First-principles data

crystal	symmetry	theory	result
Mo3GeSi5	I4mm	r2SCAN	shear modulus 188 GPa; Young's modulus 435 GPa
CsLi4Cl5	Amm2	PBE	density 2.32 g/cm³; energy above competing phases 13 meV/atom; cohesive energy 3.32 eV/atom